Q: What does r2SCAN give for an In atom (with a share of the trapped electrons; neighbours O at 2.10, 2.13, 2.15 and 2.20 Å; nearest metal Ga at 2.97 Å; 3.29 Å from the defect) at interstitial H (charge -1; as a hydroxyl; nearest metals Zn at 2.4 Å, Ga at 2.4 Å, Zn at 2.7 Å, In at 3.1 Å and In at 3.3 Å) in InGaZnO₄ in the amorphous state (remark: a learned potential made the glass; metals trap two of the electrons, and in HSE06 such forms are almost never as stable as charge +1; includes a lasting rearrangement of the glass)?
A: The increase in s-electron count within the atomic sphere relative to the same atom without the defect is 0.05.